DFT results

formula & space group & case & theory & remark & result \\
\hline
germanium & - & substitutional Mn, at the measured lattice, charge -2, spin 5/2, about Td symmetry, nucleus: Ge with 4 Ge at 2.44 to 2.45 Å, 8.0 Å from the atom with the most spin, mean of 12 alike & DD-PBE0 on HSE06 geometries & - & net spin within the atom's Voronoi cell 0.006 electrons \\
zinc-blende GaAs & F-43m & O on As's site next to S on As's site, charge +1, spin 1/2, about Cs symmetry, nucleus: As with 4 Ga at 2.45 to 2.47 Å, 10.12 Å from the atom with the most spin & DD-PBE0 on HSE06 geometries & this charge is never the stable one & net spin within the atom's Voronoi cell 0.005 electrons \\
monoclinic HfO2 & P21/c & Nb on Hf's site next to Sn on Hf's site, charge -2, spin 1/2, about C1 symmetry, nucleus: Hf with 7 O at 2.04 to 2.25 Å, 3.54 Å from the atom with the most spin & PBEsol on HSE06 geometries & - & net spin within the atom's Voronoi cell 0.004 electrons \\
alpha-quartz silicon dioxide & - & F at an interstitial site complexed with Si-site Zr, charge 0, spin 1/2, about C1 symmetry, nucleus: Zr with 4 O at 1.91 to 2.16 Å and 1 F at 2.07 Å, part of the defect, 2.16 Å from the atom with the most spin & r²SCAN on HSE06 geometries & - & net spin within the atom's Voronoi cell -0.009 electrons \\
4H-carborundum & - & C vacancy complexed with Si-site Sc, 4H polytype, charge -2, spin 1/2, on the hexagonal site of C and the quasi-cubic site of Si, about Cs symmetry, nucleus: Si with 3 C at 1.91 to 1.92 Å, 2.67 Å from the atom with the most spin & PBEsol on HSE06 geometries & - & net spin within the atom's Voronoi cell 0.028 electrons \\
rutile stannic oxide & - & Sn-site Ca, charge +1, spin 3/2, about Cs symmetry, nucleus: Sn with 6 O at 1.98 to 2.13 Å, 2.13 Å from the atom with the most spin & DD-PBE0 on HSE06 geometries & the ground state is unsure & net spin within the atom's Voronoi cell -0.007 electrons \\
quartz-type germanium oxide & - & H at an interstitial site complexed with Ge-site Y, charge +1, spin 1/2, about C1 symmetry, nucleus: Y with 7 O at 2.01 to 3.03 Å, part of the defect, 3.03 Å from the atom with the most spin & r²SCAN on HSE06 geometries & a lower, rearranged state exists & net spin within the atom's Voronoi cell -0.002 electrons \\
indium(III) phosphide & - & P-site Ga, charge -1, spin 1/2, about C1 symmetry, nucleus: P with 4 In at 2.56 to 2.57 Å, 4.24 Å from the atom with the most spin & PBEsol on HSE06 geometries & - & net spin within the atom's Voronoi cell 0.056 electrons \\
cubic yttrium(III) oxide & - & yttrium–oxygen divacancy, charge 0, spin 1/2, on the Y site with 6 O at a mean 2.28 Å, about C1 symmetry, nucleus: Y with 6 O at 2.19 to 2.32 Å, 2.28 Å from the atom with the most spin & DD-PBE0 on HSE06 geometries & this charge is never the stable one & net spin within the atom's Voronoi cell -0.010 electrons \\
ordered Hf$_{0.5}$Zr$_{0.5}$O$_{2}$ & Pc & Zr-site Y complexed with Hf-site Y, polar orthorhombic phase, Hf and Zr in alternate (001) planes, charge -1, spin 1/2, about C1 symmetry, nucleus: Hf with 7 O at 2.06 to 2.22 Å, 2.12 Å from the atom with the most spin & HSE06 hybrid DFT & this charge is never the stable one & net spin within the atom's Voronoi cell -0.011 electrons; s-projected spin magnetization within the atom's PAW sphere -0.001 electrons; p-orbital spin population in the atom's PAW sphere -0.001 electrons; integrated d spin density inside the atomic PAW sphere -0.011 electrons \\
hexagonal La2O3 & P-3m1 & Al on La's site next to interstitial H, charge 0, spin 1/2, about C1 symmetry, nucleus: La with 7 O at 2.33 to 2.92 Å, 3.74 Å from the atom with the most spin & r²SCAN on HSE06 geometries & this charge is never the stable one; the cell is far too small for this state & net spin within the atom's Voronoi cell 0.108 electrons \\
zinc-blende Si$_{0.5}$Ge$_{0.5}$ & - & Si-site Ag, an ordered alloy, charge 0, spin 1/2, about Cs symmetry, nucleus: Ge with 3 Si at 2.38 to 2.40 Å and 1 Ag at 2.54 Å, with the most spin, mean of 2 alike & r²SCAN on HSE06 geometries & not the lowest state that a search found; not HSE06's ground state; may be spin-contaminated; sensitive to the k-mesh & net spin within the atom's Voronoi cell 0.216 electrons \\